{"formula": "(1 1 0)-oriented B2 AlRu surface", "sg": "Pm-3m", "case": "10.5 Å film", "xc": "BLYP", "remark": "doubtful: it includes the strain energy of another functional's geometry", "surface energy [J/m2]": 1.50}
{"formula": "(11-20)-oriented CaAl2Ge2 surface", "sg": "P-3m1", "case": "6.3 Å film", "xc": "revPBE+D3(BJ)", "remark": "doubtful: it includes the strain energy of another functional's geometry", "surface energy [J/m2]": 1.22}
{"formula": "AgI", "sg": "Fm-3m", "case": "(110) surface, 6.3 Å film", "xc": "PET-MAD-S 1.6 (machine-learned potential)", "surface energy [J/m2]": 0.31}
{"formula": "(0 0 1)-oriented pyrite-type platinum diphosphide surface", "sg": "Pa-3", "case": "8.6 Å film", "xc": "LDA", "remark": "doubtful: it includes the strain energy of another functional's geometry", "surface energy [J/m2]": 1.91}
{"formula": "(11-20)-oriented Al2PSb surface", "sg": "P3m1", "case": "18.4 Å film", "xc": "PET-OMat-S (machine-learned potential)", "surface energy [J/m2]": 0.41}
{"formula": "(0 1 0)-oriented WMo surface", "sg": "Cmmm", "case": "8.9 Å film", "xc": "rev-vdW-DF2", "surface energy [J/m2]": 3.34}
{"formula": "(1 1 0)-oriented AgCuAl2 surface", "sg": "P4mm", "case": "9.9 Å film", "xc": "r2SCAN", "remark": "doubtful: it includes the strain energy of another functional's geometry", "surface energy [J/m2]": 1.14}
{"formula": "(1 1 1)-oriented bcc gold surface", "case": "9.4 Å film", "xc": "PBE", "remark": "doubtful: it includes the strain energy of another functional's geometry", "surface energy [J/m2]": 0.85, "experiment": "Au (fcc, Fm-3m): mean surface energy = 1.4 J/m² (solid surface tension)"}
{"formula": "(11-20)-oriented InAlPSb surface", "sg": "R3m", "case": "8.5 Å film", "xc": "r2SCAN+D3(BJ)", "remark": "doubtful: it includes the strain energy of another functional's geometry", "surface energy [J/m2]": 0.75}
{"formula": "Li3Au", "sg": "Fm-3m", "case": "(110) surface, 11.0 Å film", "xc": "PBEsol", "surface energy [J/m2]": 0.73}
{"formula": "(11-20)-oriented MgBe2As2 surface", "sg": "P-3m1", "case": "3.8 Å film", "xc": "PBEsol", "surface energy [J/m2]": 0.69}
{"formula": "rock-salt HfC", "sg": "Fm-3m", "case": "(001) surface, 9.3 Å film", "xc": "PBE", "surface energy [J/m2]": 1.74, "experiment": "HfC (phase not stated): mean surface energy = 1.825 J/m² (1773 K, multiphase equilibrium)"}
{"formula": "BAlN2", "sg": "P3m1", "case": "(11-20) surface, 5.7 Å film", "xc": "PBE+D4", "surface energy [J/m2]": 1.02}
{"formula": "HfTiO4", "sg": "P2/c", "case": "(001) surface, 5.1 Å film", "xc": "PBE", "surface energy [J/m2]": 1.02}
{"formula": "(0 1 0)-oriented TiTaAl6 surface", "sg": "C2/m", "case": "3.8 Å film", "xc": "PBE", "remark": "doubtful: it includes the strain energy of another functional's geometry", "surface energy [J/m2]": 1.99}
{"formula": "Al3NAs2", "sg": "I-4m2", "case": "(100) surface, 7.5 Å film", "xc": "revTPSS", "remark": "doubtful: it includes the strain energy of another functional's geometry", "surface energy [J/m2]": 0.67}
{"formula": "(0 0 1)-oriented pyrite copper disulfide surface", "case": "11.4 Å film", "xc": "PBEsol", "surface energy [J/m2]": 0.30}
{"formula": "(1 0 0)-oriented monoclinic cobalt monogermanide surface", "case": "17.1 Å film", "xc": "MACE-MPA-0 (machine-learned potential)", "surface energy [J/m2]": 1.71}
{"formula": "InGaAlAs3", "sg": "Imm2", "case": "(010) surface, 8.2 Å film", "xc": "LDA", "remark": "doubtful: it includes the strain energy of another functional's geometry", "surface energy [J/m2]": 0.77}
{"formula": "(0 1 0)-oriented WMoSi4 surface", "sg": "Cmmm", "case": "11.8 Å film", "xc": "PBE", "surface energy [J/m2]": 2.40}
{"formula": "(10-11)-oriented ilmenite-type lithium niobate surface", "case": "8.7 Å film", "xc": "rev-vdW-DF2", "remark": "doubtful: it includes the strain energy of another functional's geometry", "surface energy [J/m2]": 0.94}
{"formula": "TiMoN", "sg": "Imma", "case": "(100) surface, 8.3 Å film", "xc": "r2SCAN", "surface energy [J/m2]": 2.09}
{"formula": "(11-20)-oriented hexagonal zinc telluride surface", "sg": "P63mc", "case": "10.7 Å film", "xc": "PBE", "remark": "doubtful: it includes the strain energy of another functional's geometry", "surface energy [J/m2]": 0.20, "experiment": "ZnTe (F-43m): surface energy = 0.56 J/m² ((110) face, fracture energy, fracture experiments)"}
{"formula": "CrF2 (chromium(II) fluoride)", "sg": "P21/c", "case": "(0 1 0) slab, 6.9 Å film", "xc": "PBEsol", "surface energy [J/m2]": 0.89}